Computed values

Compound; Symmetry; Case; Functional; Remark; Result
amorphous In-Ga-Zn oxide (In:Ga:Zn = 3:2:1); -; "Ga atom (bonded to 4 O; 2.86 Å from the defect) at interstitial H (charge -1; as H on metal; nearest metals Ga at 1.7 Å, Ga at 1.9 Å, Ga at 2.8 Å, Ga at 2.9 Å and In at 3.3 Å)"; HSE06 on r²SCAN geometries; "such values missed their lab check; a learned potential made the glass; usually not the lowest form at this charge; the sign means little, as η is near 1"; quadrupole coupling C_Q of ⁷¹Ga -7.7 MHz
isolated rhenium adatom at a B step on Re(0001); -; -; transition-state theory on PBEsol with r²SCAN+rVV10's prefactor; the same calculation in r2SCAN+rVV10 missed its lab check on barriers; "rate per path of descending the step by a hop (25 °C) 5e-13 s⁻¹; rate per path of descending the step by a hop (100 °C) 4.8e-08 s⁻¹; rate per path of descending the step by a hop (250 °C) 0.023 s⁻¹; rate per path of descending the step by a hop (400 °C) 33 s⁻¹"
4H-SiC; P63mc; Mg on Si's site next to S on C's site, 4H polytype, charge 0, on the Si site with 4 C at 1.88 to 1.89 Å and the C site with 4 Si at 1.89 Å, atom: Mg with 4 C at 2.03 to 2.60 Å and 1 S at 2.34 Å, part of the defect; HSE06 ΔSCF on r²SCAN geometries; "such values missed their lab check, which had only other elements; the frozen core may make Mg's shifts 10 to 20% too large"; core-level Mg 2p binding-energy shift (relative to Mg on Si's site at charge -2) 1.19 eV
ordered inverse spinel zinc orthostannate; P4122; Zr-for-Zn substitution, at the 4a Wyckoff position with 6 O nearest neighbours, average distance 2.13 Å; HSE06 + a hydrogenic model with r²SCAN's band mass; "less sure for a partly filled d or f shell; the host's gap may be too narrow"; "transition level above valence band (+2/+1) 3.20 eV; transition level below conduction band (+2/+1) 0.11 eV; transition level above valence band (+1/0) 3.28 eV; transition level below conduction band (+1/0) 0.03 eV"